Simulation summary

| compound | case | theory | remark | common logarithm of the vacancy jump frequency in s⁻¹ over the lowest barrier, charge state +2, at 100 °C | common logarithm of the vacancy jump frequency in s⁻¹ over the lowest barrier, charge state +2, at 250 °C |
|---|---|---|---|---|---|
| oxygen vacancy in amorphous In–Zn–O (In:Zn = 2:1) | mean over sites | HISS + transition-state theory with r2SCAN prefactors | a learned potential made the glass; not checked against measurements | 2.3 | 5.4 |